Calculations on CsKHCl (P4mm, tetragonal) with DFT-PBEsol yield an orientationally averaged effective hole mass (harmonic average) of 1.069 m_e, a Hill shear modulus of 6.15 GPa, an E_VRH of 15.95 GPa, an elastic modulus C11 of 24.39 GPa and an elastic modulus C12 of 11.50 GPa. Calculations on Ni4SiGeO8 (F-43m, cubic) (under biaxial strain of -3% in the (001) plane) with DFT-PBE yield an orientationally averaged effective hole mass (harmonic average) of 1.888 m_e, a highest spin magnetic moment among all atomic sites of 1.557 μ_B, a strain energy per atom of 19.42 meV atom⁻¹ and a mean in-plane stress σ∥ (positive = tensile) of -10.62 GPa. With r2SCAN+D3(BJ), we obtain for an ultrathin sheet of WSeTe (biaxial in-plane strain ε = -2%) an orientationally averaged effective hole mass (harmonic average) of 0.562 m_e, a strain energy per atom of 11.63 meV atom⁻¹ and a mean in-plane 2D stress (positive = tensile) of -2.885 N/m. With DFT-PBEsol, we obtain for Ga4TeSe3 (P3m1, trigonal) (ε_[0001] = +0.5%, uniaxial) an orientationally averaged effective hole mass (harmonic average) of 0.137 m_e. With DFT (LDA), we obtain for In2GaP3 (Imm2) (+1.5% uniaxial strain along [100]) an orientationally averaged effective hole mass (harmonic average) of 0.149 m_e, a strain energy per atom of 1.592 meV atom⁻¹ and a uniaxial stress σ (positive in tension) of 1.509 GPa. Calculations on Pb2TiSnO6 (I4mm, tetragonal) (under biaxial strain of +0.5% in the (001) plane) with DFT-PBE yield an orientationally averaged effective hole mass (harmonic average) of 0.739 m_e, a strain energy per atom of 0.361 meV atom⁻¹ and a mean in-plane stress σ∥ (positive = tensile) of 0.766 GPa. With DFT-r2SCAN, we obtain for Pb4S3Se (C2/m, monoclinic) (remark: doubtful) an orientationally averaged effective hole mass (harmonic average) of 0.147 m_e. With DFT-PBEsol, we obtain for LuNbO4 (P-4m2) (at 12 GPa) an orientationally averaged effective hole mass (harmonic average) of 1.403 m_e. With PBEsol+D3(BJ), we obtain for an ultrathin sheet of Na2H6SnS6 (remark: doubtful) an orientationally averaged effective hole mass (harmonic average) of 2.401 m_e. Calculations on a sheet of HfZrSe4 (+3% uniaxial strain along a shortest lattice vector) with DFT-PBE yield an orientationally averaged effective hole mass (harmonic average) of 0.176 m_e, a strain energy per atom of 7.558 meV atom⁻¹ and a uniaxial stress as force per unit width (positive for tension) of 1.908 N/m. With DFT-PBEsol, we obtain for Sr3Si2Sb4 (C2/c) an orientationally averaged effective hole mass (harmonic average) of 0.276 m_e, a Hill shear modulus of 22.05 GPa, an E_VRH of 54.95 GPa, an isotropic Poisson ratio (VRH) of 0.246 and a longitudinal sound speed in the polycrystalline material of 3.728 km s⁻¹. Calculations on PbCaHf2O6 (P4/mmm, tetragonal) with r2SCAN+rVV10 (remark: doubtful) yield an orientationally averaged effective hole mass (harmonic average) of 1.863 m_e. Calculations on MgTe (Fm-3m) with GLLB-SC yield an orientationally averaged effective hole mass (harmonic average) of 0.356 m_e. Calculations on Si2C3 (I-4m2) (+1.2% uniaxial strain along [001]) with GFN1-xTB (tight binding) yield an orientationally averaged effective hole mass (harmonic average) of 0.978 m_e, a strain energy per atom of 1.416 meV atom⁻¹ and a uniaxial stress σ (positive in tension) of 3.819 GPa. Calculations on orthorhombic lanthanum tantalate (under biaxial strain of -1.2% in the (001) plane) with DFT-PBE (remark: doubtful) yield an orientationally averaged effective hole mass (harmonic average) of 2.485 m_e. Calculations on GeSnO4 (P63, hexagonal) with DFT-PBEsol yield an orientationally averaged effective hole mass (harmonic average) of 3.276 m_e.